Calculated properties

Crystal & Space group & Case & Method & Calculated widest band gap in the vicinity of the Fermi level [eV] & Calculated E_gap (HOMO-LUMO) [eV] \\
\hline
Ba2F2BrI & P4mm & Te-on-Br substitution, 1 of 4 replaced & N12 & 3.386 & 0.000 \\